Computed values

Sc5Sb4Se (No. 87) (on the lattice of Sc5Sb4Te) was studied in PBEsol, where its bulk modulus equals 63 GPa.

Within HSE06, Ag4Cl2IBr (No. 82) is found to have a volume per atom of 30.5 Å³/atom.

Within r2SCAN, Sr3Sb2O8 (R-3m) (+2% biaxial strain in the (0001) plane) (remark: doubtful) is found to have a harmonic average of the effective mass of holes over crystal directions of 2.943 m₀.

MnNb2Se6 (No. 12) was studied in HSE06 (remark: not the ground state), where its maximum atom-resolved spin moment equals 3.763 Bohr magnetons.

Within PET-MAD-S 1.6+D3(BJ) (machine-learned potential), C2N2Se4 (No. 14) (remark: without LO-TO splitting) is found to have a highest phonon wavenumber at q = 0 (without LO–TO splitting) of 2142 cm-1.

Within r2SCAN, FeAu3F7 (No. 65) is found to have a DOS near EF (about ±0.4 eV) of 0.307 states/eV per atom, a spin polarisation in the vicinity of the Fermi level of -4.58 % and a maximum atom-resolved spin moment of 4.271 Bohr magnetons.

Within HSE06, ZrMo6P4 (P-6m2) is found to have a theoretical energy gap of 0.00 eV.

Within HSE06, K2ThCu2S4 (No. 12) is found to have an enthalpy of formation of -1.38 eV per atom.